At the PET-OMAD-S (machine-learned potential) level, a diamond-cubic germanium(0 0 1) slab (10.1 Å film, hydrogen-capped) shows a surface energy referenced to the bulk and molecular H<sub>2</sub> of 0.543 J m-2. At the WC level, Ti4Ta2NbMoC8 (Pm) shows a DOS within ~0.4 eV of E<sub>F</sub> of 0.329 states/eV per atom. At the PET-OMat-S (machine-learned potential) level, a sheet of ZrSnTe4 (P2/m) (1 layer) (remark: doubtful: it includes the strain energy of another functional's geometry) shows a ΔH<sub>f</sub> of -0.5 eV atom⁻¹. According to GGA-PBE, a MoSi<sub>2</sub>C<sub>3</sub>(0 1 0) slab (Imm2, #44) (14.5 Å film) has a vacuum work function of 5.2 eV. According to GGA-PBEsol, a lithium dopant on a copper site (Li<sub>Cu</sub>) in WCuAl<sub>4</sub> (Cmme, #67) (1 in 6) has a lattice constant a of 5.263 angstrom, a lattice constant b of 8.784 angstrom, a c-axis length of 8.599 angstrom, a ⟨d<sub>NN</sub>⟩ (dopant site, 10-fold coordination) of 2.598 angstrom and a relative change in volume per atom of 0.718 %. According to GGA-PBE, a (10-10)-cut slab of CV<sub>2</sub> (about 10 Å thick, with Nb for the outermost V) has a net magnetic moment μ of 0.0 Bohr magnetons per atom. At the MACE-MPA-0 (machine-learned potential) level, RuAl<sub>2</sub>Co (Fm-3m, #225) shows an average volume per atom of 13 Å³/atom. According to GGA-PBEsol, W substituting for Nb (site 1 of 2) in TaNbN2 (P-6m2) (1 in 12) has a lattice constant a of 2.928 angstrom, a c-axis length of 17.16 angstrom, a ⟨d<sub>NN</sub>⟩ (dopant site, 6-fold coordination) of 2.188 angstrom and a relative change in volume per atom of -0.300 %. At the LDA level, a CoPd<sub>2</sub>Ni(1 1 0) slab (Pmmm, #47) (6.4 Å film) (remark: doubtful: the cells may differ in a second way, such as a distortion that only some of them made, so their differences needn't come from the stated change) shows a max. atomic spin moment m<sub>s</sub> of 1.918 Bohr magnetons. Experimentally, undoped WS2 (P63/mmc) has a band gap of 1.4 eV (indirect, bulk). At the GFN1-xTB (tight binding) level, a phosphorus dopant on a sulfur site (P<sub>S</sub>) in 2H-tungsten(IV) sulfide (1 in 16) (remark: doubtful: it relaxed to a cell whose proportions differ from the given one's by over 8%) shows a theoretical widest band gap in the vicinity of the Fermi level of 0.963 eV and a theoretical E<sub>LUMO</sub> − E<sub>HOMO</sub> of 0.000 eV. According to GGA-PBEsol, an InGaAlSb<sub>3</sub>(0 1 0) slab (Imm2, #44) (8.9 Å film) has an E<sub>vac</sub> − E<sub>CBM</sub> of 4.1 eV. According to HSE06@PBE, zircon-type hafnium(IV) silicate has a theoretical lowest direct bandgap of 7.651 eV. At the GGA-PBE level, MgZn2O3 (Cm) shows an average volume per atom of 12 Å³/atom. According to PBE+D3(BJ), a 2D sheet of BiSbTe<sub>3</sub> (R3m, #160) (3 layers) has an average nearest-neighbor distance ⟨d<sub>NN</sub>⟩ of 3.059 angstrom, a separation of the outermost nuclei along the surface normal of 27.65 angstrom and a mean spacing of neighbouring layers of 10.09 angstrom. At the HSE03 level, a 2D sheet of InGaSe<sub>2</sub> shows a theoretical widest band gap in the vicinity of the Fermi level of 2.158 eV and a theoretical E<sub>LUMO</sub> − E<sub>HOMO</sub> of 2.158 eV. At the r²SCAN level, a neutral Zn vacancy in spinel Zn2SnO4 (Fd-3m) (28-atom cell, from the pure elements) shows an energy of formation of 6.4 eV.